First-principles data

Within r2SCAN, In₂LuNi (Cmcm) is found to have an average DOS within approximately ±0.2 eV of the Fermi level of 0.390 states/eV per atom.
CaCdO₂ (P4/mmm) was studied in r2SCAN, where its formation energy per atom equals -2.27 eV atom⁻¹.
Cu₅NiRh₂ (Pmmm) was studied in PET-OMat-S (machine-learned potential), where its K0 equals 172 GPa.
Within r2SCAN, Na₂NiO₄Sn (P2/m) (parallel spins) is found to have a V/N of 11.2 Å³ per atom.
Hf₃In₂ (R3̄m) (at 0.5 GPa) was studied in PBEsol, where its average DOS within approximately ±0.2 eV of the Fermi level equals 0.969 states/eV per atom.
Within r2SCAN, ordered InAs₀.₈₇₅Sb₀.₁₂₅ (P4̄m2) is found to have a K0 of 55 GPa.
Within HSE06, AgCu₂FrS₂ (C2/m) is found to have a calculated lowest direct bandgap of 2.905 eV.
Within SevenNet-0 (machine-learned potential), AsSe₃Sn₂Te (C2) is found to have a formation energy per atom of -0.26 eV atom⁻¹.
ZrSe₃ (zirconium triselenide) (Cmcm) was studied in r2SCAN+D3(BJ), where its longest center-to-vertex distance in the Zr coordination polyhedron equals 2.878 Å.
Within r2SCAN, AsHgSb (P4/nmm) is found to have a K0 of 38 GPa.
KIn2TiCl6 (R3) was studied in r2SCAN, where its net spin moment equals 0.10 μ_B/atom.
Within r2SCAN+D3(BJ), HfSe₃ (hafnium triselenide) (Cmcm) is found to have a formation energy per atom of -1.18 eV atom⁻¹.
Within MACE-MPA-0 (machine-learned potential), NaZrPO5 (C2/c) (+2.4% biaxial strain in the (001) plane) is found to have an energy relative to the unstrained structure of 7.091 meV/atom and a mean in-plane normal stress in the tension-positive convention of 3.481 GPa.
W2Ru (I4/mmm) was studied in RPA@r2SCAN, where its formation energy per atom equals 0.27 eV atom⁻¹.
Within r2SCAN, Mo₂Nb₄Ta₃ (P3̄m1) (at 4 GPa) is found to have a unit-cell parameter a of 4.613 Å, a unit-cell edge length c of 8.326 Å, a density of 11.97 g/cc, an average nearest-neighbor distance ⟨dNN⟩ of 2.749 Å, a shortest center-to-vertex distance in the Nb coordination polyhedron of 2.755 Å and a longest center-to-vertex distance in the Nb coordination polyhedron of 2.841 Å.
MgMo₅Se₈ (F4̄3m) was studied in PET-OMat-S (machine-learned potential), where its GH equals 28.13 GPa, its polycrystalline Young's modulus (Hill) equals 77.20 GPa, its elastic modulus C11 equals 125.8 GPa, its elastic modulus C12 equals 88.21 GPa, its elastic modulus C44 equals 36.85 GPa and its ν_VRH equals 0.372.
Mn3Ir (P63/mmc) (at 2 GPa) was studied in PBEsol+SOC, where its average DOS within approximately ±0.2 eV of the Fermi level equals 1.068 states/eV per atom.
Within rVV10, Fe₇Ni₂ (P3̄m1) ((0001) in-plane biaxial strain of +1.2%) is found to have a V/N of 12.0 Å³ per atom.
Within PBEsol, PbHfN2 (P4/nmm) is found to have a V/N of 15.8 Å³ per atom.
Within PET-OMat-S+D3(BJ) (machine-learned potential), C₄H₅N₃Se (P1̄) (at 3 GPa) is found to have a V/N of 9.3 Å³ per atom.
Cu₂S₄SrTi (I222) (at 3 GPa) was studied in GW (G₀W₀@r2SCAN) (remark: doubtful), where its calculated bandgap energy equals 0.90 eV.
PtSn₄ (Ccce) was studied in r2SCAN, where its average DOS within approximately ±0.2 eV of the Fermi level equals 0.284 states/eV per atom.
Al₄CoNi₂W (P4/mmm) was studied in HSEsol, where its average DOS within approximately ±0.2 eV of the Fermi level equals 0.200 states/eV per atom, its spin polarization ratio near the Fermi energy equals 26.99 % and its max. atomic spin moment ms equals 1.707 Bohr magnetons.
Within PBEsol, Sr3Al2O6 (I4/mmm) is found to have a V/N of 12.8 Å³ per atom.